Simulation summary

With r2SCAN+rVV10, we obtain for C7H3N3O4 [Pbcn] a density-of-states mass of conduction electrons of 6.5 m0, a NC (300 K) of 4.1e+20 per cm³, a CB1–CB2 separation of 0.00 eV, an effective mass (holes) of 1.1 m0, a mdh* of 2.9 m0 and a valence-band effective DOS at 300 K of 1.2e+20 per cm³.